First-principles data

Calculations on rutile TiO2 with 1 Y for Ti and 1 V for Ti in 8 formula units (lowest arrangement found, stress-free, space group Cm, the ideal rutile cell's axes a ≤ b) with DFT-LDA (remark: not checked against measurements; functionals give different forms of the rutile cell; the cell is polar, so this may be a frozen ferroelectric's response; undoped rutile TiO2 comes out much too soft; includes local shifts around the defects) yield an ionic polarization P_ion (nominal charges) of 10.6 μC cm⁻².
With DFT (PBEsol), we obtain for Hf-substituted perovskite SrTiO3 (1 Hf on Ti sites per 4 formula units) (strained (001) film lattice-matched in plane to SrRuO3, P1 space group, indexed on the pseudocubic cell with a ≤ b) (remark: not checked against measurements; functionals give different space groups; for one orientation of the dopants; the cell is polar, so this may be a frozen ferroelectric's response; omits the quantum motion that keeps real SrTiO3 non-polar; includes local shifts around the defects) an ionic polarization P_ion (nominal charges) of 10.4 μC cm⁻².
Calculations on rutile TiO2 with 1 Sr for Ti and 2 Ta for Ti in 8 formula units (lowest arrangement found, stress-free, space group Cm, the ideal rutile cell's axes a ≤ b) with DFT-LDA (remark: not checked against measurements; the cell is polar, so this may be a frozen ferroelectric's response; undoped rutile TiO2 comes out much too soft; includes local shifts around the defects) yield an ionic polarization P_ion (nominal charges) of 10.2 μC cm⁻².
Calculations on (Nb, N) co-substituted perovskite SrTiO3 (1 Nb on Ti sites and 1 N on O sites per 8 formula units) (most favorable arrangement found, cell and ions relaxed, space group P1, referred to pseudo-cubic axes a ≤ b ≤ c) with r²SCAN+rVV10 (remark: not checked against measurements; the cell is polar, so this may be a frozen ferroelectric's response; omits the quantum motion that keeps real SrTiO3 non-polar; includes local shifts around the defects) yield an ionic polarization P_ion (nominal charges) of 16.3 μC cm⁻².
Calculations on rutile-structured TiO2 ((111) thin film at an equibiaxial strain of -2%, C2/m phase, axes of the rutile prototype with a ≤ b) with DFT-LDA (remark: not checked against measurements; functionals disagree on whether it's polar; undoped rutile TiO2 comes out much too soft) yield an ionic polarization P_ion (nominal charges) of 0.0 μC cm⁻².
With DFT (PBEsol), we obtain for Hf-substituted perovskite SrTiO3 (1 Hf on Ti sites per 4 formula units) (strained (001) film lattice-matched in plane to SrVO3, P4 space group, indexed on the pseudocubic cell with a ≤ b) (remark: not checked against measurements; for one orientation of the dopants; the cell is polar, so this may be a frozen ferroelectric's response; omits the quantum motion that keeps real SrTiO3 non-polar; includes local shifts around the defects) an ionic polarization P_ion (nominal charges) of 14.4 μC cm⁻².
Calculations on Ba-substituted perovskite SrTiO3 (1 Ba on Sr sites per 4 formula units) ((001) film at +1% biaxial strain, space group Pmm2, pseudocubic axes a ≤ b) with r²SCAN+rVV10 (remark: not checked against measurements; for one orientation of the dopants; the cell is polar, so this may be a frozen ferroelectric's response; omits the quantum motion that keeps real SrTiO3 non-polar; includes local shifts around the defects) yield an ionic polarization P_ion (nominal charges) of 20.0 μC cm⁻².
With r²SCAN+rVV10, we obtain for perovskite SrTiO3 with 3 Ba for Sr in 8 formula units (one quasi-random cell, stress-free, space group Cm, pseudocubic axes a ≤ b ≤ c) (remark: not checked against measurements; the cell is polar, so this may be a frozen ferroelectric's response; omits the quantum motion that keeps real SrTiO3 non-polar; includes local shifts around the defects) an ionic polarization P_ion (nominal charges) of 16.3 μC cm⁻².